1. V_O defect in the interface region of a-SiO2 on a-InGaZnO4, interface model 2, 1.8 Å into the amorphous SiO2 from interface 1, total charge 0, reaction: Si-Si + NH3 → Si-NH2 + H-Si: r2SCAN+rVV10 (remark: one path at one site in one model; may include a change elsewhere in the stack; more than one step, with one saddle converged; not checked against measurements) energy barrier from the initial state to the transition state 0.49 eV, reverse energy barrier 2.63 eV